AgCuF$_6$ [R-3] (+2.4% biaxial strain in the (11-20) plane) was studied in DFT (r2SCAN), where its mean atomic volume equals 12.9 A^3/atom.
Within hybrid DFT (HSE06), α-aluminum arsenate (+1.5% biaxial strain in the (0001) plane, other dimensions held) is found to have a frequency of the lowest Γ-point optical mode (negative values denote imaginary frequencies) of 43.83 1/cm.